| Crystal | Space group | Functional | Result |
|---|---|---|---|
| NaTlCdCl6 | P-31c | r2SCAN+rVV10 | NN Tl–Cl separation 2.60 angstrom; NN Cd–Cl separation 2.62 angstrom; NN Na–Cl separation 2.80 angstrom |
| Gd2ReB6 | Pbam | r2SCAN | Gd 5d PDOS per atom integrated over occupied states 2.1; occupied Gd 5d band center relative to the Fermi level -3.42 eV; Gd 4f PDOS per atom integrated over occupied states 7.0; occupied Gd 4f band center relative to the Fermi level -3.91 eV; Re 5d PDOS per atom integrated over occupied states 5.7; occupied Re 5d band center relative to the Fermi level -2.45 eV |
| Yb4Mg3H14 | P-62m | HSE06 | theoretical energy gap 2.37 eV |
| Cs2RbAlH6 | Fm-3m | r2SCAN shifted to the HSE06 gap | n∞ 1.79; ε_inf 3.20; refractive index at 589 nm 1.83; reciprocal dispersive power 25; direct optical absorption onset E_onset at 1 μm⁻¹ 4.66 eV; theoretical onset–gap separation (E_onset − E_gap) 0.80 eV |